CoTiSrBa₃O₈ [#38] by DFT-PBEsol -> spin polarisation near the Fermi level -64.59 %, largest spin moment on one atom 0.663 μB, energy of mixing from Sr4TiCoO8 and Ba4TiCoO8 in the Cmmm structure 12.36 meV/atom
Ta$_{2}$V$_{4}$FeIr [Pm] by DFT-PBEsol -> bulk modulus 243 GPa
Ag$_{4}$Sn [I4/m], (101) facet, film thickness 10.6 Å by DFT (LDA) -> work function 4.6 eV
Ga2AlSb3 [Cmc21], (100) surface, 6.5 Å film by DFT-HSE06 -> ionization energy 5.4 eV
W$_{3}$Mo$_{2}$Ni [Amm2], (110) facet, film thickness 7.8 Å by EAM (force field) -> surface energy 2.7 J/m²
Mo4InGeC2 [P-6m2], (11-20) surface, 7.8 Å film by DFT-r2SCAN -> work function 4.2 eV
orthorhombic LaYO$_{3}$, (100) facet, film thickness 9.1 Å by DFT-PBEsol -> electron affinity 2.1 eV
Hf$_{2}$Zr$_{2}$S$_{7}$Te [Pm], Cl$_{\mathrm{S}}$ (site 3 of 7), 1 in every 14 substituted by rVV10 -> substitution energy -0.1 eV
Mg$_{3}$MnN$_{3}$ [Cmcm], O$_{\mathrm{N}}$ (6-fold site), 1 in every 12 substituted by r2SCAN+rVV10 -> substitution energy -2.5 eV
Ni3PdCu8Si4 [Immm] by PET-OMat-S (machine-learned potential) -> formation energy -0.2 eV per atom
HgCdSTe [R3m], neutral Cd$_{\mathrm{Hg}}$, vs. pure elements, 28 atoms/cell by DFT-PBEsol -> formation energy -0.7 eV
CaYS$_{2}$ [C2/m] by PET-OMat-S (machine-learned potential) -> elastic constant C44 60.44 GPa, Poisson's ratio (Hill average) 0.236, longitudinal speed of sound in a polycrystal 6.020 km/s, transverse speed of sound in a polycrystal 3.537 km/s, elastic Debye temperature 416.7 K